First-principles data

Compound	Case	Method	Remark	Piezoelectric constant e31 [C/m²]	Piezoelectric constant e32 [C/m²]	Piezoelectric constant e15 [C/m²]	Piezoelectric constant e24 [C/m²]
Ga,Ta-codoped polar orthorhombic Hf0.5Zr0.5O2 (Pca2₁) with 12.5% Ga and 12.5% Ta on the cation sites	stress-free, one Hf12Zr12Ga4Ta4O64 SQS, monodomain, 1 = long axis, 3 = polarization direction with fluorite as the nonpolar reference	PBEsol	not checked against measurements	-3.20	-2.15	-0.49	0.88